According to r2SCAN, TiSiO4 in Pmma (remark: doubtful) has a mh* (harmonic average over directions) of 1.338 m₀.

At the PBEsol level, cubic lead titanate in Pm3̄m shows a mh* (harmonic average over directions) of 0.414 m₀, a shear modulus (VRH average) of 98.88 GPa, an E_Hill of 252.8 GPa, a C11 of 318.3 GPa and a C12 of 126.0 GPa. In the lab, it shows a C11 of 234 GPa (cubic paraelectric, 783 K). In the lab, PbTiO3 (P4mm) shows a Young's modulus of 81 GPa (298 K).